First-principles data

SrLa7 in Immm, (100) surface, 9.2 Å film by HSE06 hybrid DFT (remark: doubtful: it includes the strain energy of another functional's geometry) → surface energy 0.74 J/m2
Hg3Te2Cl2 in I213, As substituting for Te, 1 in 8 by PBEsol+SOC → net spin moment of the cell 0.994 μB, largest spin moment on one atom 0.222 μB, largest orbital moment on one atom, in size 0.002 μB
Ir12TiHf3 in P4/mmm, tetragonal, Va_Ir^{0} defect (site 1 of 5), supercell size: 32 atoms by TM → density of states within about 0.4 eV of the Fermi level 0.775 states/eV per atom
AlRuCrHf in F-43m, cubic by DFT-LDA (remark: doubtful: the moment doesn't fit the electron count, so bands are partly filled on this k-mesh) → largest spin moment on one atom 2.654 μB